Computed values

Ta on the Si site in zinc-blende Si0.5Ge0.5 (an ordered alloy, charge 0, spin 1/2, about D2d symmetry, nucleus: Si with 4 Ge at 2.39 to 2.40 Å, 7.87 Å from the atom with the most spin, mean of 8 alike) was studied in PBEsol on HSE06 geometries (remark: the isotropic part lacks core polarization), where its Si-29 contact hyperfine constant equals -3.34 MHz and its A_dip(²⁹Si) (A∥ = A_iso + 2A_dip) equals 0.13 MHz.
Ge:Mg (Fd-3m, 3.12 at.% substitutional, N_Mg = 1.4×10²¹ cm⁻³) (regularly spaced neutral dopants, constrained to the pristine r2SCAN cell, no SO coupling, CBM assigned to the L point) was studied in HSE06 on r2SCAN geometries (remark: not checked against measurements), where its undoped-host Γ-valley offset EΓ − Ec equals -0.047 eV, its doping-induced shift of the Γ valley relative to the conduction band edge equals 0.032 eV, its energy separation of the Δ valley at 0.81 ΓX from the conduction band edge in the undoped material equals 0.323 eV and its doped-minus-undoped energy of the conduction valley at fraction 0.81 along Γ–X, each referenced to its own band edge equals -0.015 eV.
Within rev-vdW-DF2, the reaction SiH2I2* → SiH2I* + I* on Si-terminated Mo3Si(110) precovered with 5.9 I per nm² (1.35 nm² cell) (remark: this method missed its lab check on clean surfaces' barriers; only an estimate, as no saddle converged; it binds differently on the clean surface) is found to have a ΔETS relative to the clean surface (gas-phase reference for both) of 3.00 eV.
Within DFT (r2SCAN), a Ga atom (bonded to 5 O; 3.85 Å from the defect) at interstitial H (charge -1; as H on metal; nearest metals Zn at 1.6 Å, Zn at 1.7 Å, Zn at 2.5 Å, Zn at 3.0 Å and Ga at 3.0 Å) in amorphous GaZnO_x (Ga/Zn = 1/5) (remark: not checked against measurements; a learned potential made the glass; usually not the lowest form at this charge; includes a lasting rearrangement of the glass; without the cell's charged background, about 0.2 eV higher per unit of positive charge; with the core hole its sign may differ) is found to have an initial-state Ga 1s core-level binding energy shift relative to the Ga average in the defect-free film of 0.12 eV and a ΔEB(Ga 1s, initial state) with respect to the same site in the defect-free cell of -0.10 eV.